Simulation summary

Within RPA@r2SCAN, cubic MgBeC [F-43m, cubic] is found to have an energy of mixing ΔE_mix (reference states: Mg2C and Be2C, both in space group Fm-3m) of 231.5 meV per atom.